* UMn2Sn2 (space group I4/mmm): HSE (remark: not the ground state; doubtful: it includes the strain energy of another functional's geometry) formation energy from the elements -0.06 eV/atom
* TiAl2 (space group Cmmm), +6.75% shear strain between [001] and [010]: r²SCAN average distance from each atom to its closest neighbor 2.685 Å, shortest center-to-vertex distance in the Ti coordination polyhedron 2.654 Å, longest Ti bond length in the first coordination shell 2.988 Å
* AlCaInSe4 (space group I-4), +2% biaxial strain in the (100) plane: HSE volume 30.6 Å³/atom
* Co3FePt3 (space group Cm): HISS magnetic moment per atom 1.52 μB/atom
* As7BiS12 (space group Pm), on the lattice of BiAs7Se12: rVV10 electron effective mass m* 0.37 m_0
* cadmium hexafluorozirconate (space group P-31c), -1% biaxial strain in the (0001) plane: r²SCAN volume 15.6 Å³/atom
* 1T-niobium disulphide (space group P-3m1), at 1.5 GPa: r2SCAN+rVV10+SOC volume 18.8 Å³/atom
* BaCdSb2 (space group P4/nmm): DFT-LDA calculated bandgap 0.00 eV
* MgAg2SiTeSe3 (space group Cm), Cm order with 50% unlike pairs: GGA-PBEsol formation energy from the elements -0.33 eV/atom
* Ru2Ni4CoCu (space group C222): GGA-PBEsol lowest zone-center optical phonon frequency (negative if imaginary) 114.7 cm⁻¹
* AgClCs2 (space group Cmcm): r²SCAN volume 44.6 Å³/atom
* B8 magnesium telluride, -1% uniaxial strain along [11-20]: r²SCAN electron effective mass m* 0.29 m_0
* Ir5Pd (space group Pm), at 4 GPa: SG4 near-Fermi-level density of states (DOS, window half-width ≈ 0.2 eV) 1.292 states/eV per atom
* HfSSe (space group P6_3mc): r2SCAN+rVV10 volume 24.0 Å³/atom
* N5Ta4 (space group I4/m), -4.5% uniaxial strain along [100], other dimensions held: SCAN+rVV10 calculated bandgap 0.00 eV
* Cl6NiSr (space group R-3): LDA+U (remark: without LO-TO splitting) top zone-centre optical mode 380 cm⁻¹
* Sn4SeS3Te4 (space group Cm): vdW-DF-C09 near-Fermi-level density of states (DOS, window half-width ≈ 0.4 eV) 0.264 states/eV per atom
* CS14 (space group R-3m): mBEEF electron effective mass m* 0.67 m_0
* GeNi3Pd3Si5 (space group P4mm): GGA-PBEsol (remark: without LO-TO splitting) top zone-centre optical mode 409 cm⁻¹
* Co2NiPd (space group P21/m): optB88-vdW near-Fermi-level density of states (DOS, window half-width ≈ 0.2 eV) 1.139 states/eV per atom, spin polarisation in the vicinity of the Fermi level -74.09 %, maximum site-projected spin moment 1.720 μB
* magnesium pyrosulfate (space group P-1): HSE calculated bandgap 7.76 eV
* FH5SnTl2 (space group I4mm): r²SCAN calculated minimum direct energy gap 2.021 eV
* C2V2W (space group Cmc2_1): SevenNet-l3i5 (machine-learned potential) lowest zone-center optical phonon frequency (negative if imaginary) 65.56 cm⁻¹
* Ruddlesden-Popper Ca3O7Ti2, +1.5% biaxial strain in the (001) plane, other dimensions held: PET-OMAD-S (machine-learned potential) E(ε) − E(0) 5.675 meV atom⁻¹, average in-plane stress (tensile positive) 4.947 GPa